the reaction Al(hfac)Cl2* → Al(hfac)Cl* + Cl* on Al/Cu-terminated θ-CuAl2(101) (hfac: hexafluoroacetylacetonate) was studied in harmonic transition-state theory on rev-vdW-DF2 (remark: this method missed its lab check on barriers; an earlier saddle may be higher), where its 300 °C reverse rate constant per site at unit coverages, log10(k/s⁻¹) equals 5.9 and its log10 of the fraction of gas-phase collisions with the surface that lead to reaction at 300 °C equals 0.0.
Within LAK ΔSCF on r2SCAN geometries, an O atom (neighbours Zn at 1.91 Å (which has 4 O), Zn at 1.93 Å (4 O), Zn at 2.02 Å (4 O), Zn at 2.03 Å (4 O)) in amorphous ternary oxide containing gallium and zinc in a mole ratio of 1 to 2 (defect-free, quenched sample 7) (remark: not checked against measurements; a learned potential made the glass) is found to have an O 1s core-level binding energy shift relative to the O average in the defect-free film of -0.46 eV.
a bilayer of BiTeBr (Te-Bi-Br from the bottom) in AbC AcB stacking (sites lettered from the bottom, anions in capitals) was studied in HSE06 on r2SCAN+rVV10 geometries (remark: not checked against measurements), where its valence band edge E_v relative to the upper vacuum level (at fractional position 0.24 along the line from Γ to K) equals -7.009 eV, its VBM weight on layer 1 from the bottom equals 4 %, its VBM weight on layer 2 from the bottom equals 96 %, its Γ-valley conduction band edge E_c relative to the vacuum level on the upper side equals -5.564 eV, its CBM weight on layer 1 from the bottom equals 94 % and its CBM weight on layer 2 from the bottom equals 6 %.
Within DFT (r2SCAN), an additional Ar atom in a-WSi2 (in one cell, at the most stable site, with nearby atoms W 2.51, Si 2.82, Si 2.87 Å away) (remark: a most stable site has a host atom moved to another place, and a lower one may have been missed; a learned potential made the glass) is found to have a q_Bader(Ar) of -0.14 e, an estimated partial volume per Ar atom of 29.9 Å3 and a maximum atomic displacement in the host (occurring for Si) of 1.95 Å.